Calculated properties

Formula & Space group & System & Method & Remark & Result \\
\hline
LaPt$_{4}$Zn & F$\bar{4}$3m, cubic & Ag-on-Pt substitution (AgPt), on 1 of 16 sublattice sites & PBEsol & - & substitution energy E$_{sub}$ 0.86 eV \\
BaSI & C2/m, monoclinic & - & WC & doubtful & average electron effective mass 0.74 m₀ \\
Y$_{5}$HfN$_{6}$(010) surface & C2/m, monoclinic & 10.1 Å thick film & HSE12s & - & electronic DOS in a window of about ±0.2 eV centered on the Fermi energy 0.233 states/eV per atom \\
Ba4AgGe & C2/c & - & HISS & - & electronic DOS in a window of about ±0.4 eV centered on the Fermi energy 0.725 states/eV per atom \\
HfTi2Ru2NiGa2Al & Amm2 & - & PBEsol & - & atomic volume 14.9 Å³ per atom \\
Sc$_{8}$RuCu$_{2}$ & P$\bar{1}$, triclinic & neutral Sc interstitial ($\mathrm{Sc_{i}}$), cell size N$_{atoms}$ = 33 & LDA & - & electronic DOS in a window of about ±0.4 eV centered on the Fermi energy 0.967 states/eV per atom \\
LiAg$_{3}$Cl$_{4}$ & I$\bar{4}$2m, tetragonal & - & GFN1-xTB (tight binding) & - & incompressibility 38 GPa \\
UAs(110) surface & Pm$\bar{3}$m, cubic & 9.8 Å thick film & r²SCAN+SOC & doubtful: it includes the strain energy of another functional's geometry & surface energy 0.91 J/m2 \\